Calculated properties

Experiment gives Al4SiO8 (mullite) a density of 3.05 g/cm³ (white fused mullite, 75.6% Al2O3). According to r²SCAN, Al4SiO8 (P2_1/c) has a crystal density of 4.06 g/cc and a cohesive energy (E_coh) of 6.36 eV atom⁻¹. At the r²SCAN level, In6Sr2BaO12 (P-6) shows a crystal density of 6.91 g/cc, a formation energy with respect to competing phases of 18 meV atom⁻¹ and a cohesive energy (E_coh) of 4.76 eV atom⁻¹. At the r²SCAN level, MgZnAlO5B (P2/m) shows a crystal density of 4.23 g/cc, a formation energy with respect to competing phases of 44 meV atom⁻¹ and a cohesive energy (E_coh) of 5.71 eV atom⁻¹. When CoCr2O4 (Fd-3m) is measured, the density is 5.14 g/cm³ (298 K). According to r²SCAN, spinel CoCr2O4 (Fd-3m) has a crystal density of 5.24 g/cc, a formation energy with respect to competing phases of -42 meV atom⁻¹ and a cohesive energy (E_coh) of 5.42 eV atom⁻¹.